third transition state in the aqueous oxidation of the Si-Sb bond of SiH2(OH)-SbH2 (a cluster model of antimony-doped silicon) by H2O2 with F⁻, 3 further explicit waters, etchant at 1 mol/L, its parts already together, multistep oxidation; at this point: Sb-O forms, O-O breaks and 3 H transfers | ωB97M-V/SMD//B3LYP-D4 | Si-Sb WBO (bond to leaving group): 0.05 | IAO partial charge of the central Si: 1.35 e | IAO-derived partial atomic charge on the Sb being displaced: -0.52 e